Computed values

PaRuGa2 (space group P21/m) by r2SCAN meta-GGA => colour CIELAB (L*) 79, colour CIELAB (a*) -2, colour CIELAB (b*) 2, colour CIELAB (C*) 3
orthorhombic Mg-Rh-Ir compound MgRh₂Ir (space group Imm2) by r2SCAN meta-GGA => colour CIELAB (L*) 86, colour CIELAB (a*) 0.00, colour CIELAB (b*) -1, colour CIELAB (C*) 1
rhombohedral Y₈C₃OSe₄ (space group R3̄m) by r2SCAN meta-GGA => colour CIELAB (L*) 61, colour CIELAB (a*) -3, colour CIELAB (b*) 3, colour CIELAB (C*) 4
Ti2Ta2Rh (space group I4/mmm) by r2SCAN meta-GGA => colour CIELAB (L*) 81, colour CIELAB (a*) -2, colour CIELAB (b*) 8, colour CIELAB (C*) 8
orthorhombic thulium nickel carbide (Tm₄Ni₁₃C₄) (space group Cmmm) by r2SCAN meta-GGA => colour CIELAB (L*) 77, colour CIELAB (a*) 1, colour CIELAB (b*) 4, colour CIELAB (C*) 4
rhombohedral Pb₄ZrSb₃O₁₃ (space group R3m) by r2SCAN meta-GGA => colour CIELAB (L*) 42, colour CIELAB (a*) -1, colour CIELAB (b*) -5, colour CIELAB (C*) 5
monoclinic Sr-Ga-Al compound Sr₃GaAl₃ (space group C2/m) by r2SCAN meta-GGA => colour CIELAB (L*) 76, colour CIELAB (a*) -1, colour CIELAB (b*) 1, colour CIELAB (C*) 1
tetragonal Zr-Ga compound ZrGa₃ (space group I4/mmm) by r2SCAN meta-GGA => colour CIELAB (L*) 79, colour CIELAB (a*) -2, colour CIELAB (b*) -4, colour CIELAB (C*) 4
hexagonal Ca-Ni-Al-Sn compound Ca₃NiAl₃Sn₂ (space group P6̄2m) by r2SCAN meta-GGA => colour CIELAB (L*) 79, colour CIELAB (a*) 1, colour CIELAB (b*) 8, colour CIELAB (C*) 8
VCoIr2 (space group P4/mmm) by r2SCAN meta-GGA => colour CIELAB (L*) 86, colour CIELAB (a*) 0.00, colour CIELAB (b*) -1, colour CIELAB (C*) 1
orthorhombic tantalum palladium phosphide (TaPdP₂) (space group Pnma) by r2SCAN meta-GGA => colour CIELAB (L*) 76, colour CIELAB (a*) 1, colour CIELAB (b*) 3, colour CIELAB (C*) 4
tetragonal Y-Cu-Al compound Y₂CuAl₈ (space group P4/mmm) by r2SCAN meta-GGA => colour CIELAB (L*) 81, colour CIELAB (a*) -1, colour CIELAB (b*) -4, colour CIELAB (C*) 4
monoclinic barium indium germanide (Ba₃In₄Ge₂) (space group C2/m) by r2SCAN meta-GGA => colour CIELAB (L*) 72, colour CIELAB (a*) 2, colour CIELAB (b*) -1, colour CIELAB (C*) 2
LaPtGa6 (space group P4/mmm) by r2SCAN meta-GGA => colour CIELAB (L*) 80, colour CIELAB (a*) 0.00, colour CIELAB (b*) 1, colour CIELAB (C*) 1
monoclinic Mg-Ag-Au compound Mg₂Ag₂Au (space group C2/m) by r2SCAN meta-GGA => colour CIELAB (L*) 87, colour CIELAB (a*) 3, colour CIELAB (b*) -1, colour CIELAB (C*) 3
tetragonal Nb-In compound NbIn (space group I4/mmm) by r2SCAN meta-GGA => colour CIELAB (L*) 78, colour CIELAB (a*) 2, colour CIELAB (b*) -1, colour CIELAB (C*) 3